Computed values

## tungsten sulfide selenide [C2/m, No. 12], C2/m order with 55% unlike pairs
HSE06+D3 results
energy relative to the C2/m ordering with 65% unlike pairs: 1.581 meV per atom